Calculated properties

W2Cr3Si (R-3m) by DFT-r2SCAN => atomic volume 13 Å³/atom
La2AgGa4Al3 (P-4m2) by DFT-r2SCAN => atomic volume 21 Å³/atom
V3Rh3Pt2 (Immm) by DFT-r2SCAN => atomic volume 14 Å³/atom
Li3Mn2HfSe6 (C2/m) by DFT-r2SCAN => atomic volume 20 Å³/atom
RbFe(CO3)2 (R-3) by r2SCAN+U => atomic volume 13 Å³/atom
Tl2IBr3 (Ibam) by r2SCAN+rVV10 => atomic volume 39 Å³/atom
CsRbAu2Hg2 (P-3m1) by DFT-r2SCAN => atomic volume 34 Å³/atom
Sc2Cu (Pnma) by DFT-r2SCAN => atomic volume 20 Å³/atom
CrRu3 (Pmm2) by DFT-r2SCAN => atomic volume 13 Å³/atom
KCu4F8 (C2/m) by r2SCAN+U => atomic volume 16 Å³/atom
OsBr2Cl2 (Cmmm) by r2SCAN+rVV10 => atomic volume 25 Å³/atom
NaAu2F7 (C2/c) by DFT-r2SCAN => atomic volume 15 Å³/atom
CaMgPd2In4 (Amm2) by DFT-r2SCAN => atomic volume 22 Å³/atom
Sc3Mo2Si3 (P6_3/mcm) by DFT-r2SCAN => atomic volume 17 Å³/atom
RbKAs3 (Fmmm) by r2SCAN+rVV10 => atomic volume 33 Å³/atom
Pd12PtAu3 (P4/mmm) by DFT-r2SCAN => atomic volume 15 Å³/atom
La6AlSi2 (Immm) by DFT-r2SCAN => atomic volume 31 Å³/atom
ZnZr2F11 (C2/c) by DFT-r2SCAN => atomic volume 14 Å³/atom
LiBiCdF6 (P-31c) by DFT-r2SCAN => atomic volume 14 Å³/atom
TaVSi (P-62m) by DFT-r2SCAN => atomic volume 15 Å³/atom
ZrNiPtZn (F-43m) by DFT-r2SCAN => atomic volume 15 Å³/atom
CrPd4Pt3 (Immm) by DFT-r2SCAN => atomic volume 15 Å³/atom
Hf2V3W (R-3m) by DFT-r2SCAN => atomic volume 17 Å³/atom
TlHgAuS2 (P2/c) by r2SCAN+rVV10 => atomic volume 25 Å³/atom
RbPa(PO4)2 (P-3) by DFT-r2SCAN => atomic volume 17 Å³/atom
C12H16N4NiO4S (C2/c) by r2SCAN+rVV10 => atomic volume 9 Å³/atom
Ti4SnTe8 (F-43m) by r2SCAN+rVV10 => atomic volume 29 Å³/atom
RbPrSeS (R3m) by r2SCAN+rVV10 => atomic volume 31 Å³/atom
CeNiBeSi2 (I-4m2) by DFT-r2SCAN => atomic volume 15 Å³/atom
CuZnO(AsO4) (Pnnm) by DFT-r2SCAN => atomic volume 13 Å³/atom
Ag2PdF7 (C2/c) by DFT-r2SCAN => atomic volume 15 Å³/atom
RbPbIrCl6 (P-31c) by r2SCAN+rVV10 => atomic volume 31 Å³/atom